r2SCAN meta-GGA run on Y₄IrAl₃ (Pmm2) finished: K = 67.4 GPa
r2SCAN meta-GGA run on CaMg₅Ag₂ (Immm) finished: bulk modulus B0 = 42 GPa
r2SCAN meta-GGA run on Sr₃Ge₅ (Cmcm) finished: worst-axis ρ0λ = 39.4 ×10⁻¹⁶ Ω m²
r2SCAN meta-GGA run on NaPu(HF2)2F2 (P21/c) finished: average volume per atom = 12.8 Å3/atom